DFT results

SnGeSi6O16 (space group C2/m)
functional: LDA
E_form: -2.86 eV atom⁻¹

orthorhombic zirconium ruthenium phosphide
functional: PBE
remark: doubtful: it includes the strain energy of another functional's geometry
E_form: -1.13 eV atom⁻¹